Formula & Space group & Case & Functional & V/N [Å3/atom] \\
\hline
GeTcO$_{4}$ & P2$_{1}$/c, monoclinic & - & DFT-r2SCAN & 10 \\
FePd$_{2}$ & Cmmm, orthorhombic & - & DFT-r2SCAN & 14 \\
InGa5N4 & P3m1 & - & DFT-r2SCAN & 14 \\
Ga2SbAs3 & P-3m1 & - & r2SCAN+rVV10 & 20 \\
GeSeS$_{3}$ & Cmcm, orthorhombic & - & r2SCAN+rVV10 & 26 \\
SiSe$_{3}$ & Cc, monoclinic & - & r2SCAN+rVV10 & 26 \\
Fe$_{3}$AgAl$_{2}$B$_{3}$ & Cmcm, orthorhombic & - & DFT-PBEsol & 10 \\
TiTaFe$_{6}$ & R$\bar{3}$m, rhombohedral & - & DFT-r2SCAN & 13 \\
RuGaSb$_{2}$ & Cmce, orthorhombic & non-spin-polarized & r2SCAN+rVV10 & 21 \\
IrVO$_{3}$ & Pm, monoclinic & - & r2SCAN+U & 11 \\
Cs2NiF6 & Fm-3m & - & r2SCAN+U & 20 \\
Ti$_{3}$Mn$_{2}$H$_{2}$ & I4/mmm, tetragonal & - & DFT-PBEsol & 10 \\
YMnInO$_{5}$ & C2/m, monoclinic & - & r2SCAN+U & 12 \\
YAuTeS & P3m1, trigonal & - & r2SCAN+rVV10 & 27 \\
SrY$_{3}$HfN$_{5}$ & P4/nmm, tetragonal & - & DFT-r2SCAN & 16 \\
GeIr$_{2}$O$_{6}$ & P4$_{2}$22, tetragonal & non-spin-polarized & DFT-r2SCAN & 11 \\
PdC & P-3 & - & r2SCAN+rVV10 & 12 \\
ScNbSe$_{4}$ & P2/c, monoclinic & - & r2SCAN+rVV10 & 24 \\
Sc$_{2}$Te$_{2}$Se & P3$_{1}$12, trigonal & - & r2SCAN+rVV10 & 28 \\
LaTh3Cr8Si8 & P4/mmm & - & DFT-PBEsol & 17 \\
Sc$_{3}$Pt$_{3}$SiP$_{2}$ & P$\bar{6}$2m, hexagonal & - & DFT-r2SCAN & 16 \\
Nb$_{2}$MoTe$_{4}$ & P$\bar{1}$, triclinic & - & r2SCAN+rVV10 & 27 \\
Cr$_{2}$CoGa & Pmma, orthorhombic & - & DFT-r2SCAN & 12 \\
Zr$_{3}$RuB$_{4}$ & Pmmm, orthorhombic & - & DFT-r2SCAN & 12 \\
In$_{3}$WO$_{6}$ & P2/m, monoclinic & - & DFT-r2SCAN & 16 \\
Hf2Ni9Ge & R3m & - & DFT-r2SCAN & 12 \\
BaBi$_{3}$Te$_{3}$IF$_{4}$ & P3m1, trigonal & - & r2SCAN+rVV10 & 26 \\
Ti$_{5}$BAs$_{3}$ & P6$_{3}$/mcm, hexagonal & - & revTPSS & 14 \\
Pd7Hf2Ta2Se12 & C2/m & no spin & r2SCAN+rVV10 & 21 \\
Fe$_{2}$SiO$_{4}$(PO$_{4}$) & Pmma, orthorhombic & - & r2SCAN+U & 11 \\
SnMo$_{2}$Se$_{5}$ & P2$_{1}$, monoclinic & - & r2SCAN+rVV10 & 23 \\
PtO(SeO4) & P212121 & - & r2SCAN+rVV10 & 13 \\